First-principles data

| Crystal | Space group | Functional | Remark | Excess enthalpy over a mechanical mixture of P4/nmm InGaSb2 and P4/nmm InGaAs2 [meV/atom] |
|---|---|---|---|---|
| ordered In0.5Ga0.5Sb0.75As0.25 | #99 | PET-OMAD-S (machine-learned potential) | doubtful: the cell and its end members may not have kept one structure | 19.52 |